{"compound": "SnAuMgAg", "space_group": "F-43m", "method": "SCAN", "mean density of states in a window of roughly ±0.2 eV centred on EF [states/eV per atom]": 0.260, "average electron speed at the Fermi level [10⁵ m/s]": 9.168}
{"compound": "HfTiWN3", "space_group": "P3m1", "method": "r²SCAN", "mean density of states in a window of roughly ±0.2 eV centred on EF [states/eV per atom]": 0.428}
{"compound": "InGaNAs", "space_group": "P3m1", "method": "MS2", "mean density of states in a window of roughly ±0.2 eV centred on EF [states/eV per atom]": 0.093}
{"compound": "Al2PbCGe", "space_group": "P3m1", "method": "TPSS", "mean density of states in a window of roughly ±0.2 eV centred on EF [states/eV per atom]": 0.234}
{"compound": "Nb3Cr2N5", "space_group": "C2/m", "method": "PBE", "mean density of states in a window of roughly ±0.2 eV centred on EF [states/eV per atom]": 0.476, "spin polarization near the Fermi level [%]": 18.21, "largest local magnetic moment (spin contribution) [μB]": 2.175}
{"compound": "TaTi", "space_group": "Cmmm", "method": "PBE", "mean density of states in a window of roughly ±0.2 eV centred on EF [states/eV per atom]": 1.734, "average electron speed at the Fermi level [10⁵ m/s]": 3.603}
{"compound": "AlAg2Li", "space_group": "P4/mmm", "system": "(001)-plane biaxial strain: +1.5%", "method": "PBE", "mean density of states in a window of roughly ±0.2 eV centred on EF [states/eV per atom]": 0.259, "average electron speed at the Fermi level [10⁵ m/s]": 11.88, "mean in-plane stress (negative in compression) [GPa]": 1.863}
{"compound": "Mo2VN3", "space_group": "R32", "method": "AM05", "mean density of states in a window of roughly ±0.2 eV centred on EF [states/eV per atom]": 0.533}
{"compound": "RhSr2O4", "space_group": "I4/mmm", "system": "under 3 GPa pressure", "method": "PBE", "mean density of states in a window of roughly ±0.2 eV centred on EF [states/eV per atom]": 0.429, "spin polarization near the Fermi level [%]": -43.38, "largest local magnetic moment (spin contribution) [μB]": 0.651}
{"compound": "Mg4CdSeTe4", "space_group": "R-3m", "method": "PBEsol", "remark": "doubtful", "mean density of states in a window of roughly ±0.2 eV centred on EF [states/eV per atom]": 0.095}
{"compound": "LaZn2", "space_group": "P6/mmm", "system": "at 3 GPa", "method": "RPBE", "mean density of states in a window of roughly ±0.2 eV centred on EF [states/eV per atom]": 0.862, "average electron speed at the Fermi level [10⁵ m/s]": 3.953}
{"compound": "δ-HfN", "system": "-3% axial strain in the [001] direction", "method": "PBE", "mean density of states in a window of roughly ±0.2 eV centred on EF [states/eV per atom]": 0.295, "average electron speed at the Fermi level [10⁵ m/s]": 10.91, "tension-positive uniaxial stress [GPa]": -18.77}
{"compound": "ordered CdS0.25Se0.75", "space_group": "Pmmm", "method": "PBE", "mean density of states in a window of roughly ±0.2 eV centred on EF [states/eV per atom]": 0.143}
{"compound": "TiZrSiGe", "space_group": "Pmmm", "method": "PBE", "mean density of states in a window of roughly ±0.2 eV centred on EF [states/eV per atom]": 0.544, "average electron speed at the Fermi level [10⁵ m/s]": 3.533}
{"compound": "Zn3Ge2", "space_group": "P4/mbm", "system": "under 4 GPa pressure", "method": "rSCAN", "mean density of states in a window of roughly ±0.2 eV centred on EF [states/eV per atom]": 0.349}
{"compound": "AgCuAl2", "space_group": "Pmm2", "method": "LAK", "mean density of states in a window of roughly ±0.2 eV centred on EF [states/eV per atom]": 0.217, "average electron speed at the Fermi level [10⁵ m/s]": 8.839}
{"compound": "ZnCu6Ge", "space_group": "P-6m2", "system": "+2% axial strain in the [0001] direction", "method": "PBEsol", "mean density of states in a window of roughly ±0.2 eV centred on EF [states/eV per atom]": 0.300, "strain-induced change in total energy [meV per atom]": 2.901, "tension-positive uniaxial stress [GPa]": 4.124}
{"compound": "TiMoN", "space_group": "Imma", "system": "-1% uniaxial strain along [010]", "method": "PBEsol", "mean density of states in a window of roughly ±0.2 eV centred on EF [states/eV per atom]": 0.607, "strain-induced change in total energy [meV per atom]": 1.630, "tension-positive uniaxial stress [GPa]": -3.959}
{"compound": "alpha-Sn", "space_group": "Fd-3m", "system": "(001)-plane biaxial strain: -1.5%", "method": "WC", "mean density of states in a window of roughly ±0.2 eV centred on EF [states/eV per atom]": 0.073}
{"compound": "PdNi", "space_group": "P-6m2", "system": "+0.75% biaxial strain in the (10-10) plane", "method": "LDA", "mean density of states in a window of roughly ±0.2 eV centred on EF [states/eV per atom]": 2.077, "average electron speed at the Fermi level [10⁵ m/s]": 1.931, "spin polarization near the Fermi level [%]": -80.61, "largest local magnetic moment (spin contribution) [μB]": 0.822}
{"compound": "AgCo", "space_group": "P3m1", "method": "PBEsol", "mean density of states in a window of roughly ±0.2 eV centred on EF [states/eV per atom]": 0.556, "average electron speed at the Fermi level [10⁵ m/s]": 4.948, "spin polarization near the Fermi level [%]": -46.72, "largest local magnetic moment (spin contribution) [μB]": 1.779}
{"compound": "InAgTe2", "space_group": "R3m", "system": "(11-20)-plane biaxial strain: -0.8%", "method": "vdW-DF-cx", "mean density of states in a window of roughly ±0.2 eV centred on EF [states/eV per atom]": 0.178, "average electron speed at the Fermi level [10⁵ m/s]": 3.490, "strain-induced change in total energy [meV per atom]": 0.390, "mean in-plane stress (negative in compression) [GPa]": -0.279}
{"compound": "CuCoFeTi", "space_group": "P4mm", "method": "WC", "mean density of states in a window of roughly ±0.2 eV centred on EF [states/eV per atom]": 0.737, "average electron speed at the Fermi level [10⁵ m/s]": 2.070, "spin polarization near the Fermi level [%]": -45.14, "largest local magnetic moment (spin contribution) [μB]": 1.908}
{"compound": "fluorite-type CuAl2", "space_group": "Fm-3m", "system": "under 5 GPa pressure", "method": "PBE", "mean density of states in a window of roughly ±0.2 eV centred on EF [states/eV per atom]": 0.279, "average electron speed at the Fermi level [10⁵ m/s]": 11.51}